Compound & Symmetry & Case & Theory & Remark & Result \\
\hline
AgF2 & Pbcn & (010) surface, 5.3 Å film & HSE06 & doubtful: it includes the strain energy of another functional's geometry & surface energy σ 0.66 J m⁻² \\
(11-20) NiAs-type CoSb surface & - & film 3.8 angstroms in thickness & LDA & - & vacuum work function 4.76 eV \\